Formula	Space group	Case	Theory	Result
VC (vanadium carbide)	Fm3̄m	lattice fixed to that of NbC	LDA	density of states N(E) averaged over approximately EF ± 0.2 eV 0.759 states/eV per atom; Fermi-surface average of vF 3.718 10⁵ m/s; largest atomic spin magnetic moment 0.000 μB
Al4 Cu1 Ru1	Cmmm	-	LDA	density of states N(E) averaged over approximately EF ± 0.2 eV 0.316 states/eV per atom
I1 N1 Nb1	-	freestanding sheet	LDA	density of states N(E) averaged over approximately EF ± 0.2 eV 0.519 states/eV per atom
Lu1 N1 Sc3	Pm3̄m	-	r2SCAN	density of states N(E) averaged over approximately EF ± 0.2 eV 1.620 states/eV per atom